Computed values

gaseous GeMe4, name: tetramethylgermane
functional: ωB97M-V//ωB97X-D3(BJ)
C 2p share of the orbital emptied by vertical ionization: 67 %
Ge 4p share of the orbital emptied by vertical ionization: 18 %
H 1s share of the orbital emptied by vertical ionization: 10 %
root-mean-square radius of the orbital emptied by vertical ionization: 2.0 Å

gaseous Ir(O)H2⁻, singlet, anion of: dihydridooxoiridium
functional: B2GP-PLYP-D3(BJ)//ωB97X-D3(BJ)
electronic energy of the triplet relative to the singlet: 0.35 eV

an isolated pair of neutral Re and Bi atoms, lowest electronic state found, head-on collision, by centre-of-mass energy
functional: scalar-relativistic PBE0
remark: not checked against measurements
distance of closest approach (at 300 eV): 1.045 Å
distance of closest approach (at 1000 eV): 0.792 Å
distance of closest approach (at 3000 eV): 0.596 Å

reaction cyclo[C(CH2CH3)(Si)CHCHCHCH]* → (EtCp)* + Si* on Si-terminated IrSi(011) (axes b < a < c)
functional: optB88-vdW//rev-vdW-DF2
remark: not checked against measurements
reaction energy (each species adsorbed separately): -0.07 eV

amorphous HfO<sub>2</sub> with 6.7 OH/nm², reaction OH* + iPrOH → OiPr* + H2O (iPrOH = isopropanol), in-plane cell area 1.19 nm²
functional: HSE06-D3(BJ)//r²SCAN+rVV10
remark: r2SCAN+rVV10 missed its lab check on barriers; one patch of a glass that a learned potential made
activation barrier (from the adsorbed state): 0.61 eV
transition-state energy (relative to the separated reactants): -0.64 eV

LaAlO<sub>3</sub> perovskite, stress-free, space group Imma, pseudocubic axes a ≤ b ≤ c
functional: PBEsol on r²SCAN+rVV10 geometries
remark: not checked against measurements; its symmetry isn't settled
mean Born effective charge of O along a: -2.43 e
mean Born effective charge of O along b: -2.46 e
mean Born effective charge of O along c: -2.46 e

aqueous cleavage of the In-O bond of [In(OH)3-OSi(OH)3]⁻ (a cluster model of a silicate of In) by HF with H3O⁺, microsolvated by 3 additional H2O, c(preassociated etchant) = 1 mol/L, entering ligand first adds to the metal center
functional: ωB97M-V/SMD//B3LYP-D4
remark: this method missed its lab check; includes the metal's uptake of water; the metal may hold too few waters; forms with a further bridge, which can be much lower, were left out
electronic energy of the reactant complex relative to the separated reactants: -178.1 kJ/mol
electronic energy of the first transition state relative to the separated reactants (In-F forms): -161.9 kJ/mol
electronic energy of the first intermediate relative to the separated reactants (with the bond whole and a new group other than water on the metal): -198.7 kJ/mol
electronic energy of the second transition state relative to the separated reactants (2 H transfers): -154.1 kJ/mol
electronic energy of the second intermediate relative to the separated reactants (with the bond whole and a new group other than water on the metal): -173.8 kJ/mol
electronic energy of the third transition state relative to the separated reactants (In-O breaks): -158.0 kJ/mol

free-standing (01-11) film of 6 cation layers cut from hexagonal (P-3m1) La2O3, clean surfaces, biaxial strain ε = -2%, indices of the 3.9 × 3.9 × 6.1 Å bulk cell
functional: r²SCAN+rVV10
remark: not checked against measurements
mean cation Bader charge in cation layer 1 (counted from the surface, mean of both faces): 2.07 e
mean cation Bader charge in cation layer 2 (counted from the surface, mean of both faces): 2.08 e
mean cation Bader charge in cation layer 3 (counted from the surface, mean of both faces): 2.07 e

cobalt silicide CoSi<sub>2</sub> in Fm-3m, Hf on the Si site (Hf<sub>Si</sub>)
functional: r²SCAN + defect scattering theory
remark: not checked against measurements
residual resistivity in the dilute limit: 13.3 μΩ cm per at.%

the gas-phase ion-pair formation e⁻ + CuCp(NMe3) → Cu(NMe3)⁺ + Cp⁻ + e⁻
functional: PBE0-D3(BJ)//ωB97X-D3(BJ)
remark: not checked against measurements
thermochemical threshold energy at 0 K: 7.00 eV

the reaction MoHCp(CO)3(g) + 5 HCOOH(g) → Mo(s) + 13 CO(g) + 8 H2(g)
functional: rev-vdW-DF2
remark: this method missed its lab check, putting depositions too far uphill
electronic reaction energy: 14.55 eV
reaction free energy with each gas at 1 bar (200 °C): 2.40 eV
reaction free energy with each gas at 1 bar (300 °C): 0.31 eV
reaction free energy with each gas at 1 bar (400 °C): -1.78 eV

bare Cu(111), reaction Ru(tmm)(CO)3 → Ru(tmm)(CO)2* + CO* (Ru(tmm)(CO)3 = tricarbonyl(trimethylenemethane)ruthenium) at a full inhibitor layer of hexafluoroacetylacetone (enol) (bound by Hhfac → C5HO2F6* + ½ H2; 2.7 per nm²), 1.48 nm² cell
functional: rev-vdW-DF2//r²SCAN+rVV10
remark: not checked against measurements; a product has no bond to the surface, and might desorb; the inhibitors move aside, over an unknown barrier
reaction energy (from the separated reactants to the adsorbed products): 1.03 eV

amorphous InGaZnO4 of low density (5.53 g/cm³), O atom (bonded to 2 Ga and 1 Zn; 3.36 Å from the defect) at interstitial H (charge -1; as H on metal; nearest metals Ga at 1.7 Å, Ga at 2.0 Å, Zn at 2.9 Å, Ga at 2.9 Å and Ga at 3.4 Å)
functional: r²SCAN
remark: such values missed their lab check; a learned potential made the glass; usually not the lowest form at this charge; includes a lasting rearrangement of the glass
quadrupole coupling C_Q of ¹⁷O: 4.49 MHz
field-gradient asymmetry η: 0.22

gaseous InOBr, name: bromooxoindium
functional: PBE0-D3(BJ)//ωB97X-D3(BJ)
remark: not checked against measurements
vertical ionization energy: 9.33 eV
adiabatic ionization energy (the cation is rearranged): 8.56 eV
vertical electron affinity: 1.10 eV
adiabatic electron affinity: 2.15 eV
anion vertical detachment energy: 3.10 eV

interstitial O at the coincidence interface of NiAl(110) with O-terminated α-quartz SiO2(0001), one impurity atom per 1.74 nm², near-coincidence match of 15:8 surface cells, in-plane rotation 30°, misfit accommodated by straining SiO<sub>2</sub> 2.9% and 0.8%
functional: r²SCAN
remark: not checked against measurements; an idealized interface, with no sites tried inside the SiO2; the partner has distorted
segregation energy from an interstitial site in bulk NiAl (negative if bound) (most stable site): -3.33 eV

an isolated pair of neutral C and Tl atoms, lowest electronic state found, classical scattering by the repulsive part of the potential, by centre-of-mass energy
functional: scalar-relativistic MP2
remark: not checked against measurements
momentum-transfer cross section (at 100 eV): 2.93 Å²
momentum-transfer cross section (at 300 eV): 1.73 Å²
momentum-transfer cross section (at 1000 eV): 0.871 Å²
momentum-transfer cross section (at 3000 eV): 0.403 Å²

ligand-exchange pathway from WCl<sub>5</sub> + Si<sub>2</sub>H<sub>6</sub> to WHCl<sub>4</sub> + SiH<sub>3</sub>SiH<sub>2</sub>Cl in the gas phase
functional: ωB97X-D3(BJ)
W-Cl distance (reacting bond in the first reactant): 2.30 Å
W-Cl Mayer bond order (reacting bond in the first reactant): 1.10
Hirshfeld charge on the W in the first reactant: 0.51 e
Si-H distance (reacting bond in the second reactant): 1.49 Å
Si-H Mayer bond order (reacting bond in the second reactant): 0.95
Hirshfeld charge on the Si at the reaction site in the second reactant: 0.2 e

gaseous MnI(CO)3⁻, anion of: tricarbonyliodomanganese
functional: ωB97M-V//ωB97X-D3(BJ)
ground-state spin multiplicity: 2

LiNbO3-type LiTaO<sub>3</sub>, Si on the O site (Si<sub>O</sub>)
functional: r²SCAN
distance from the Si atom to its nearest neighbour, O (charge 0): 1.75 Å
displacement of the Si atom from the lattice site (charge 0): 0.80 Å
distance from the Si atom to its nearest neighbour, Li (charge -2): 2.32 Å
displacement of the Si atom from the lattice site (charge -2): 0.96 Å

α-cristobalite SiO2(101) with 4.9 OCH3 per nm², (dimethylamino)trimethylsilane adsorbed, 1.63 nm² cell, gas at 10 Pa
functional: transition-state theory on rev-vdW-DF2//r²SCAN+rVV10
remark: not checked against measurements; a lower, reacted state exists
log10 of the equilibrium fractional coverage by the intact molecule, ignoring reactions (250 °C): -10.7

gas-phase dissociation Ru(PhEt)(cod)⁺ → Ru(PhEt) + cod⁺, PhEt: ethylbenzene, cod: 1,5-cyclooctadiene
functional: ωB97M-V//ωB97X-D3(BJ)
remark: not checked against measurements; the double hybrid and the other functionals disagree
dissociation energy at 0 K: 6.15 eV

substitutional S on the Hf site in freestanding 1T-HfS<sub>2</sub> monolayer
functional: HSE
remark: such sites, shapes and spins missed their lab check
net spin moment (charge +2): 0.0 μB
net spin moment (charge 0): 0.0 μB
net spin moment (charge -1): 1 μB
net spin moment (charge -2): 0.0 μB

Co grown pseudomorphically on TiN(111), with O filling all sites of the next N layer
functional: RPBE
remark: the same calculation in r2SCAN+rVV10 missed its lab check on wetting; an idealized termination
energy per atom to add monolayer 1 from the unstrained bulk metal (negative if it wets): 1.99 eV
energy per atom to add monolayer 2 from the unstrained bulk metal: -0.09 eV
energy per atom to add monolayer 3 from the unstrained bulk metal: 0.48 eV
change in surface energy from the first monolayer, against the bulk metal: 4.13 J/m²
binding energy per atom of the first monolayer against free atoms (positive if bound): 2.36 eV

SiO<sub>2</sub>-covered 4H-SiC(1-100), Si atom (bonded to 4 C at 1.79 to 1.94 Å; 1.8 Å from the defect's centre; 1.1 Å into the 4H-SiC from the interface) at a C dangling bond (backed by three Si) (charge -1; 1.2 Å into the 4H-SiC from the interface) in a stack
functional: HSE06 ΔSCF
remark: atoms' shifts narrowly missed their lab check; one small model of the interface; the frozen core made Si's shifts 12% too large in test molecules
core-level Si 2p binding-energy shift (relative to the mean line inside the 4H-SiC without the defect): -0.87 eV

bare tungsten(110), (cyclopentadienyl)tris(dimethylamido)hafnium adsorbed on a full inhibitor layer of butanoic acid (bound by nPrCOOH → C4H7O* + O* + ½ H2; 4.0 per nm²), less one molecule per cell,, in-plane cell area 1.48 nm²
functional: rev-vdW-DF2//r²SCAN+rVV10
remark: not checked against measurements
molecular adsorption energy (negative if bound): -1.39 eV

gas-phase dissociative electron attachment e⁻ + AsH(iPr) → As(iPr)⁻ + H
functional: CCSD(T)//ωB97X-D3(BJ)
remark: not checked against measurements
thermochemical threshold energy at 0 K: 2.02 eV

zinc-blende SiGe, Si vacancy paired with C on the Si site (V<sub>Si</sub>–C<sub>Si</sub>), chemically ordered alloy, total spin moment of 1 μ_B in the +1 charge state and 0 μ_B in the 0 charge state
functional: r²SCAN
remark: the same atoms are lower as another defect; the spin is unsure; may be a broken-symmetry spin state; one charge would lose its carrier to a band; this method missed its lab check
transition level above valence band (+1/0): -0.05 eV
transition level below conduction band (+1/0): 0.82 eV

first transition state in the aqueous oxidation of the Si-H bond of Si(SiH3)2(OH)-H (a cluster model of silicon) by peracetic acid, 3 further explicit waters, etchant at 1 mol/L, multistep oxidation; at this point: Si-O forms
functional: B3LYP-D4/C-PCM
Si-H distance (bond to the leaving group): 1.517 Å
magnitude of the imaginary frequency: 76 cm-1
Si-O distance (forming bond): 2.321 Å
angle between the forming bond and the bond to the leaving group: 169 degrees

CuAu-I ordered InGaAs<sub>2</sub>, As-on-In antisite (As<sub>In</sub>), net magnetization 0 μB (q = +2), 1 μB (q = +1)
functional: HSE
mass-weighted displacement ΔQ between the charge states (+2/+1): 2.16 amu^½ Å
largest displacement of an atom between the charge states (+2/+1): 0.10 Å

Co/Si-terminated CoSi(100) with adsorbed cyclo-CH(SiI<sub>3</sub>)CHCHCHCH
functional: optB88-vdW//rev-vdW-DF2
remark: the same calculation in rev-vdW-DF2 missed its lab check
adsorption energy (negative if bound): -2.29 eV
formation energy (against HI(g), SiH4(g), CH4(g) and H2(g)): 1.42 eV

second intermediate in the aqueous cleavage of the Si-N bond of Si(OH)3-NHSiH3 (a cluster model of silicon nitride) by OH⁻ with N(CH3)4⁺, 3 further explicit waters, etchant at 1 mol/L, its parts already together, associative path; at this point: adduct
functional: ωB97M-V/SMD//B3LYP-D4
Si-N Wiberg bond order (bond to the leaving group): 0.36
intrinsic atomic orbital charge on the central Si: 1.85 e
intrinsic atomic orbital charge on the leaving N: -0.94 e

a-InGaZnO (In:Ga:Zn = 1:1:2), Ga atom (bonded to 5 O; 3.01 Å from the defect) at interstitial H (charge -1; as H on metal; nearest metals Zn at 1.8 Å, In at 1.9 Å, Zn at 2.9 Å, Ga at 3.0 Å and Zn at 3.2 Å)
functional: LAK on r²SCAN geometries
remark: such values missed their lab check; a learned potential made the glass; usually not the lowest form at this charge
quadrupole coupling C_Q of ⁷¹Ga: 24.7 MHz